r2SCAN run on amorphous InGaZnO4 (cooled at 270 K/ps), O atom (bonded to 2 Ga and 1 Zn; to 3 Ga and 1 Zn without the defect; 2.50 Å from the defect) at an O vacancy (charge 0; the missing O was bonded to 1 In, 1 Ga and 2 Zn; nearest metals In at 1.6 Å, Zn at 1.8 Å, Ga at 2.3 Å, Zn at 2.8 Å and Ga at 3.4 Å) (remark: such values missed their lab check; a learned potential made the glass) finished: oxygen-17 quadrupolar coupling C_Q = 3.42 MHz, electric field gradient asymmetry parameter = 0.66